Calculated properties

Calculations on an N atom (bonded to C and Ta) of intact adsorbed Ta(NtBu)(NEt2)3 on clean α-Al2O3(0001) surface (surface concentration Γ = 0.73 nm⁻²) with r2SCAN+rVV10 (remark: partly dissociated, with a bond stretched by over 18%) yield an interatomic distance between bonded N and C atoms of 1.45 angstrom, an interatomic distance between bonded N and Ta atoms of 1.78 angstrom and a height above the topmost non-hydrogen atom of the adsorbate-free surface of 3.2 angstrom.